Simulation summary

Si2Te (Cmcm), 600 K by r2SCAN+rVV10 => lattice contribution to the thermal conductivity 6.7 W m-1 K-1, lattice contribution to thermal conductivity in the isotopically pure limit 6.9 W m-1 K-1, phonon thermal conductivity for a grain size of 100 nm 5.3 W m-1 K-1, phonon thermal diffusivity D_ph 4.4 mm²/s, constant-volume volumetric heat capacity ρc_v 1.54 MJ/(m³ K), anharmonic phonon line width in % of frequency (heat-capacity-weighted average) 1.7
Ba2LaO6Sb (C2/m), 300 K by DFT (r2SCAN) => a-axis phonon thermal conductivity κ_ph 1.4 W m-1 K-1, lattice contribution to the b-axis thermal conductivity 1.4 W m-1 K-1, lattice thermal conductivity along the c axis 1.5 W m-1 K-1
InAlP2 (I-42d), at 600 K by DFT (r2SCAN) => a-axis phonon thermal conductivity κ_ph 12 W m-1 K-1, lattice contribution to the b-axis thermal conductivity 12 W m-1 K-1, lattice thermal conductivity along the c axis 12 W m-1 K-1
dialuminum triselenide (P3m1), 300 K by r2SCAN+rVV10 => a-axis phonon thermal conductivity κ_ph 11 W m-1 K-1, lattice contribution to the b-axis thermal conductivity 11 W m-1 K-1, lattice thermal conductivity along the c axis 1.6 W m-1 K-1